DFT results

At the r2SCAN level, Cu12Al3Si4 (I-43d) shows a formation energy of 0.0 eV per atom.
At the r2SCAN level, Na11AgAl4F24 (R3) shows a formation energy of -3.3 eV per atom.
At the r2SCAN level, CsSnBi (Pnma) shows a formation energy of -0.4 eV per atom.
According to r2SCAN, MoRe5B2 (Amm2) has a formation energy of -0.2 eV per atom.
According to r2SCAN, Rb2Na2Se (R-3m) has a formation energy of -0.7 eV per atom.
According to r²SCAN+U, BiCu2O2(AsO4) (Pnma) has a formation energy of -1.2 eV per atom.
According to r2SCAN, Mg5Cd2Ga (I4/mcm) has a formation energy of -0.1 eV per atom.
According to PBEsol, Sc4Nb5C4N5 (P-3m1) has a formation energy of -1.4 eV per atom.